| Compound | Symmetry | System | lab value | Functional | Remark | Result |
|---|---|---|---|---|---|---|
| MnFeAl12 | Amm2 | - | - | GGA-PBE | - | lattice constant a 8.816 Å; lattice constant b 7.474 Å; lattice constant c 6.459 Å |
| wurtzite CdSe | P63mc | - | hole mass = 0.6 m_e (density-of-states) | PBE+D3(BJ) | - | hole mass (harmonic mean over directions) 0.199 m_e |
| CN<sub>2</sub>Ti<sub>3</sub> | P-3m1 | biaxially strained by +1% in the (0001) plane | - | GFN1-xTB (tight binding) | without LO-TO splitting | top optical phonon 491 cm-1 |
| HfSi<sub>4</sub>TaTi<sub>2</sub> | Pmmm | - | - | SCAN | doubtful: it includes the strain energy of another functional's geometry | energy of formation -0.42 eV/atom |